First-principles data

compound; symmetry; functional; worst-axis resistivity scaling figure of merit ρ0 × λ [×10⁻¹⁶ Ω m²]
BaSrCu2; P63mc; r2SCAN+rVV10; 32.5
AlBaPt; No. 129; r2SCAN+rVV10; 56.1